First-principles data

With r2SCAN+SOC, we obtain for Ba3 Cu2 Rb2 S10 Sb2 [C2/m] a valence spin splitting of 0.00 meV, a valence spin splitting coefficient α of 0.00 eV Å, a conduction spin splitting of 0.00 meV and a conduction spin splitting coefficient α of 0.00 eV Å.
With r2SCAN+SOC, we obtain for LiAgZrF6 [P-31c] a valence spin splitting of 0.00 meV, a valence spin splitting coefficient α of 0.00 eV Å, a conduction spin splitting of 0.00 meV and a conduction spin splitting coefficient α of 0.00 eV Å.
With r2SCAN+SOC, we obtain for KHgAuSe2 [P2/c] a valence spin splitting of 0.00 meV, a valence spin splitting coefficient α of 0.00 eV Å, a conduction spin splitting of 0.00 meV and a conduction spin splitting coefficient α of 0.00 eV Å.
With r2SCAN+SOC, we obtain for F6 Pd1 Sr1 [R-3m] a valence spin splitting of 0.00 meV, a valence spin splitting coefficient α of 0.00 eV Å, a conduction spin splitting of 0.00 meV and a conduction spin splitting coefficient α of 0.00 eV Å.
Calculations on LaAg3(CN)6·3H2O [P63/mcm] with r2SCAN+SOC yield a valence spin splitting of 0.00 meV, a valence spin splitting coefficient α of 0.00 eV Å, a conduction spin splitting of 0.00 meV and a conduction spin splitting coefficient α of 0.00 eV Å.
With r2SCAN+SOC, we obtain for LiPaBr6 [C2/m] a valence spin splitting of 0.00 meV, a valence spin splitting coefficient α of 0.00 eV Å, a conduction spin splitting of 0.00 meV and a conduction spin splitting coefficient α of 0.00 eV Å.
Calculations on F6 Fr5 Tl1 [C2/m] with r2SCAN+SOC yield a valence spin splitting of 0.00 meV, a valence spin splitting coefficient α of 0.00 eV Å, a conduction spin splitting of 0.00 meV and a conduction spin splitting coefficient α of 0.00 eV Å.
With r2SCAN+SOC, we obtain for Ca3 Ge3 O12 Sc2 [Ia-3d] a valence spin splitting of 0.00 meV, a valence spin splitting coefficient α of 0.00 eV Å, a conduction spin splitting of 0.00 meV and a conduction spin splitting coefficient α of 0.00 eV Å.